DFT results

Task: estimate the MEAM (force field) result for PtCu3 (Pm-3m) (+3% uniaxial strain along [110], other dimensions held).
Answer: minimum optical phonon frequency ω_min at the Γ point (imaginary modes negative) 95.79 cm⁻¹

Q: What does SevenNet-l3i5 (machine-learned potential) give for RbKTl2Ag4Te4 (C2/m)?
A: The VRH shear modulus G is 9.84 GPa, the VRH Young's modulus is 25.38 GPa, the Voigt-Reuss-Hill Poisson ratio ν_VRH is 0.290, the longitudinal sound velocity vl (polycrystalline) is 2.304 km/s, the transverse elastic wave velocity in the polycrystal is 1.253 km/s and the elastic-constant Debye temperature TD is 130.3 K.

Task: estimate the r2SCAN result for orthorhombic SrCuO2 (at 7.5 GPa).
Answer: longest Sr–neighbour distance in the first coordination sphere 2.591 Å and ΔV/V0 -6.899 %

Q: What does LDA+SOC give for Ti3Ir2Ge3 (P-62m)?
A: The computed energy gap is 0.00 eV.

Task: estimate the PBEsol0+SOC result for Zn2SnGeN4 (I-4) (-1% uniaxial strain along [001]).
Answer: computed minimum vertical band gap 2.641 eV

Task: estimate the PBEsol result for In2GaAl3P6 (P3m1).
Answer: minimum optical phonon frequency ω_min at the Γ point (imaginary modes negative) 41.09 cm⁻¹

Q: What does r2SCAN give for Au3Ag2 (C2/m) (+2.4% biaxial strain in the (001) plane, other dimensions held)?
A: The computed energy gap is 0.00 eV.

Task: estimate the LDA result for CsRbK2ZnAs2 (R3m).
Answer: volume per atom 36.9 Å³ per atom